unsupported 16-cation-layer (011) slab cleaved from ferroelectric o-Hf0.5Zr0.5O2 (Pca21), [001] polar axis, Hf and Zr on alternating atomic planes, pristine surfaces / r2SCAN+rVV10 (remark: not checked against measurements; it may have no barrier to the lower form; only metastable) / average cation Bader charge in cation layer 7 (counted from the positive polar surface) 2.67 e / average cation Bader charge in cation layer 8 (counted from the positive polar surface) 2.67 e / average cation Bader charge in cation layer 9 (counted from the positive polar surface) 2.67 e / average cation Bader charge in cation layer 10 (counted from the positive polar surface) 2.67 e / average cation Bader charge in cation layer 11 (counted from the positive polar surface) 2.67 e / average cation Bader charge in cation layer 12 (counted from the positive polar surface) 2.67 e